{"compound": "amorphous gallium-zinc oxide (1:2 Ga:Zn)", "system": "O atom (bonded to 4 Zn; 3.38 Å from the defect) at an O vacancy (charge 0; the missing O was bonded to 4 Zn; nearest metals Zn at 1.5 Å, Zn at 1.6 Å, Zn at 1.9 Å, Zn at 2.2 Å and Zn at 3.1 Å)", "method": "DFT (r2SCAN)", "remark": "such values missed their lab check; a learned potential made the glass", "C_Q (e²qQ/h) of ¹⁷O [MHz]": -2.73, "EFG tensor asymmetry": 0.41}